DFT results

Calculations on an ordered monolayer of the thiol C12H26S (R-SH → RS* + ½ H2, R = dodecyl) on clean ZrN(100) (3.82 molecules per nm², 2 per cell) with rev-vdW-DF2 (remark: this kind of calculation missed its lab check; such changes were mostly too negative) yield a coating-induced work function change of 0.93 eV. With r2SCAN molecular dynamics, we obtain for the recoil ejection of AlH from the surface of surface obtained by adding 1.2 H atoms per nm² to bare Al(111) (kick along the outward normal to the group AlH as a whole, which has 9 Al-Al and 2 H-Al bonds to the surface and whose Al lies 0.86 Å below the highest atom, 0.83 nm² cell at 0 K, one trajectory after a recoil of 4.734 eV, the departing fragment being the kicked atoms with any ligands that hung on them, less any that have broken away) a perpendicular kinetic energy of the ejecting fragment, t = 9.24 fs of 4.35 eV, a perpendicular kinetic energy of the ejecting fragment, t = 19.11 fs of 3.77 eV, a perpendicular kinetic energy of the ejecting fragment, t = 29.6 fs of 3.21 eV, a perpendicular kinetic energy of the ejecting fragment, t = 40.8 fs of 2.74 eV, a perpendicular kinetic energy of the ejecting fragment, t = 52.83 fs of 2.41 eV and a perpendicular kinetic energy of the ejecting fragment, t = 65.39 fs of 1.75 eV.